Simulation summary

- AlB2P3 [P3m1]: HSEsol calculated E_gap 0.7 eV
- W3MoS4Te4 [P3m1], -3% biaxial strain parallel to (0001): r2SCAN+D3(BJ) total energy per atom referenced to zero strain 28.52 meV/atom, mean in-plane stress σ_∥ (positive = tensile) -7.484 GPa
- SrLaAu2P2 [P-3m1], -1.2% strain applied along the [11-20] axis: HSE06 hybrid DFT (remark: without LO-TO splitting) highest phonon wavenumber at q = 0 (without LO–TO splitting) 260 cm⁻¹
- Mo2Ru3Ag3 [Amm2]: DFT (PBEsol) lowest zone-center optical phonon frequency (negative if imaginary) 97.06 cm⁻¹, electron-phonon coupling strength λ 0.446, electron mean free path λ (300 K) 3.375 nm
- InGaAlN3 [Cm]: DFT (PBEsol) arithmetic mean of the Voigt and Reuss shear moduli 88.19 GPa, E_Hill 226.2 GPa, VRH Poisson's ratio 0.282, Vickers hardness (empirical model) 13.32 GPa, longitudinal sound velocity v_l (polycrystalline) 7.124 km/s
- Ag2WSe4 [I-42m]: DFT-LDA calculated smallest direct gap 1.258 eV
- Cu2Ga2STe3 [C2]: r2SCAN+SOC E_f -0.4 eV per atom
- Mg3ZnO4 [Pm-3m], -3% strain applied along the [111] axis: HSE06 hybrid DFT calculated smallest direct gap 5.289 eV
- Ga3BNAs3 [Amm2]: r2SCAN meta-GGA volume per atom 17 Å3/atom
- Ru3PtAl4 [Pmmm]: DFT (PBEsol) DOS within ~0.2 eV of E_F 0.548 states/eV per atom, arithmetic mean of the Voigt and Reuss shear moduli 114.4 GPa, E_Hill 292.1 GPa, VRH Poisson's ratio 0.277, longitudinal sound velocity v_l (polycrystalline) 6.270 km/s, polycrystalline transverse sound velocity 3.483 km/s
- SbTe2 [C2/m]: HSE06+D3(BJ) volume per atom 31 Å3/atom
- Sc3ZnAl2 [P4/mmm], +3% biaxial strain parallel to (110): HSE06 hybrid DFT DOS within ~0.2 eV of E_F 0.419 states/eV per atom, total energy per atom referenced to zero strain 19.40 meV/atom, mean in-plane stress σ_∥ (positive = tensile) 5.126 GPa